First-principles data

According to HISS, a dangling-bond center Ga2In≡As• with added Cl near the interface of Al₂O₃-capped In₀.₅Ga₀.₅As(110) (1.0 Å into the In0.5Ga0.5As from interface 2, the lower (110) face of In0.5Ga0.5As against Al2O3) (remark: one site in one model; one charge is only metastable; a lower structure may be missing; the passivant also bonds to other atoms; the passivant doesn't stay bonded at the defect; the defect moves or rebonds away from this site; a nearby site is lower; a lower state of another sort isn't counted; the same calculation in HSE06 missed its lab check) has a thermodynamic charge-state transition energy (0/-1) from the valence band top of In₀.₅Ga₀.₅As of 1.14 eV and a thermodynamic charge-state transition energy (0/-2) from the valence band top of In₀.₅Ga₀.₅As of 1.12 eV.